Calculated properties

tin substituting for zinc near the interface of amorphous Al2O3 on amorphous InGaZn4O7, layer: amorphous InGaZn4O7, distance from interface 2: 7.0 Å, bonded atoms: 4 O by HISS (remark: one site in one model; shallow levels aren't counted) -> stable charge q between the valence and conduction band edges of a-InGaZn4O7 2 e